Ca2AsF (Pmmn)
functional: PET-MAD-S 1.6 (machine-learned potential)
B_0: 53 GPa

CaCuSb (P4/nmm)
functional: r2SCAN+SOC
computed electronic band gap: 0.00 eV

KNaH4N2 (Pm)
functional: optB88-vdW
harmonic average of the effective mass of holes over crystal directions: 1.222 m0

Mg2NF (I41/amd), at 20 GPa
functional: DFT-PBEsol
remark: without LO-TO splitting
highest Γ-point phonon frequency: 695 cm⁻¹

AlCu (P6/mmm), +2.4% uniaxial strain along [1-100]
functional: TM
density of states within about 0.2 eV of the Fermi energy: 0.304 states/eV per atom
tension-positive uniaxial stress: 3.409 GPa

SnGe (Pmna), -1% uniaxial strain along [010]
functional: DFT-r2SCAN
lattice parameter a: 4.319 Å
b-axis length: 8.631 Å
lattice parameter c: 6.124 Å
ρ: 5.566 g/cm^3
average distance from each atom to its closest neighbor: 2.562 Å
shortest bond length from Sn to its first coordination sphere: 2.645 Å

BeZn2CdSeTe3 (Pm)
functional: DFT-r2SCAN
average ε_∞: 7.271
directionally averaged long-wavelength refractive index: 2.696

VPbO2 (R-3m), +2% uniaxial strain along [1-100]
functional: DFT-r2SCAN
density of states within about 0.2 eV of the Fermi energy: 0.453 states/eV per atom
mean Fermi velocity ⟨v_F⟩: 3.533 10⁵ m/s
degree of spin polarisation around E_F: 84.05 %
highest spin magnetic moment among all atomic sites: 1.598 μB
tension-positive uniaxial stress: -2.282 GPa

TlScCdF6 (P312), on the lattice of CsScCdF6
functional: DFT-HSE06
computed electronic band gap: 6.38 eV

C6Br4O6Ru2 (C2/m), at 0.5 GPa
functional: HSE06+D3(BJ)
remark: without LO-TO splitting
highest Γ-point phonon frequency: 2241 cm⁻¹

SrNbOsGa (F-43m)
functional: DFT-PBEsol
frequency of the lowest Γ-point optical mode (negative values denote imaginary frequencies): 121.6 cm⁻¹

SrMgC2O6 (R-3)
functional: DFT-HSE06
computed electronic band gap: 7.06 eV

InGa3As2SbP (Pm)
functional: SG4
longitudinal wave speed c_L in a polycrystal: 4.509 km/s
polycrystalline transverse sound velocity: 2.515 km/s
Debye temperature derived from elastic moduli: 286.2 K

WRuCu2 (Ama2)
functional: DFT-PBEsol
remark: doubtful
density of states within about 0.2 eV of the Fermi energy: 0.660 states/eV per atom

CdMgS2 (Pmn21), +2.4% uniaxial strain along [001]
functional: r2SCAN+D3(BJ)-ATM
strain energy: 1.275 meV per atom
tension-positive uniaxial stress: 0.752 GPa

CoZn5 (R32)
functional: r2SCAN+rVV10
V/N: 12.7 Å³ per atom

WAlO4 (Cmmm), -1% biaxial strain in the (001) plane
functional: DFT-r2SCAN
remark: without LO-TO splitting
highest Γ-point phonon frequency: 914 cm⁻¹

Sr2O5I (C2)
functional: vdW-DF3-opt1
V/N: 18.0 Å³ per atom

V4NbC4 (I4/m)
functional: DFT-PBEsol
remark: without LO-TO splitting
highest Γ-point phonon frequency: 713 cm⁻¹

TaNbMo6 (P4/mmm)
functional: r2SCAN+SOC
density of states within about 0.2 eV of the Fermi energy: 0.463 states/eV per atom

Ba2Zn2SiPb (P-6m2)
functional: vdW-DF
V/N: 32.5 Å³ per atom

AlSn3C3N (Pm)
functional: DFT-r2SCAN
frequency of the lowest Γ-point optical mode (negative values denote imaginary frequencies): 102.1 cm⁻¹

AgNi2Sn (P4/mmm)
functional: DFT-PBEsol
frequency of the lowest Γ-point optical mode (negative values denote imaginary frequencies): 76.84 cm⁻¹

In4SnO8 (C2/m), -0.8% uniaxial strain along [001]
functional: DFT-r2SCAN
V/N: 14.4 Å³ per atom